formula & symmetry & system & method & WF [eV] \\
\hline
(001) TiGeSi surface & C2/c & 10.8 Å thick film & DFT-LDA & 4.2 \\